DFT results

Within r2SCAN+rVV10, the reaction [C5H8N]* + Ru(tmm)(CO)3 → [C5H8N]Ru(tmm)(CO)2* + CO (Ru(tmm)(CO)3 = tricarbonyl(trimethylenemethane)ruthenium) at a full inhibitor layer of pentanenitrile (bound by BuCN → C5H8N* + ½ H2; 2.8 per nm²) on bare TiN(100) slab (1.78 nm² periodic slab model) is found to have a Bader charge of the reacting N atom at the transition state of -1.43 e, a Bader charge of the reacting Ru atom at the transition state of 0.84 e and a Bader charge of the reacting C atom at the transition state of 1.13 e.